Calculated properties

Q: What does PET-OMat-S (machine-learned potential) give for FeCo2Ni2(110) in I4/mmm, tetragonal (film 3.5 angstroms in thickness)?
A: The surface energy is 2.40 J/m².

Task: estimate the CHGNet 0.3.0 (machine-learned potential) result for epsilon-FeSi-type nickel monosilicide(001) (film 9.0 angstroms in thickness).
Answer: surface energy 0.62 J/m²

Task: estimate the DFT-PBEsol result for ScCu3In2O6(010) in C2/m, monoclinic (film 9.8 angstroms in thickness).
Answer: surface energy 0.95 J/m²

Task: estimate the DFT-PBE result for WGeSi(110) in I4mm, tetragonal (film 4.6 angstroms in thickness).
Answer: surface energy 1.87 J/m²

Q: What does SevenNet-l3i5 (machine-learned potential) give for La2GaAlO6(100) in I4/m, tetragonal (film 5.4 angstroms in thickness)?
A: The surface energy is 0.88 J/m².

Task: estimate the DFT-PBEsol result for MoRu(11-20) in P-6m2, hexagonal (film 4.1 angstroms in thickness).
Answer: surface energy 2.99 J/m²

Q: What does PET-OMat-S (machine-learned potential) give for PdNiSi2(110) in P4mm, tetragonal (film 9.1 angstroms in thickness)?
A: The surface energy is 0.75 J/m².

Q: What does DFT (r2SCAN) give for the (11-20) surface of CoNiSi4 in R-3m (7.5 Å film)?
A: The surface energy is 1.71 J/m².

Q: What does SevenNet-0 (machine-learned potential) give for the (100) surface of In2AlP3 in I-4m2 (6.1 Å film)?
A: The surface energy is 0.61 J/m².

Task: estimate the MEAM (force field) result for the (110) surface of Mo in Im-3m (17.9 Å film).
Answer: surface energy 2.84 J/m²
In experiments on Mo (bcc, Im-3m), the mean surface energy is 2.2 J/m².

Task: estimate the PET-OMat-S (machine-learned potential) result for the (110) surface of zircon-type LuPO4 in I41/amd (4.8 Å film).
Answer: surface energy 0.87 J/m²

Q: What does DFT-PBE give for FeSi-type ruthenium monosilicide(001) (film 9.3 angstroms in thickness) (remark: doubtful: it includes the strain energy of another functional's geometry)?
A: The surface energy is 2.06 J/m².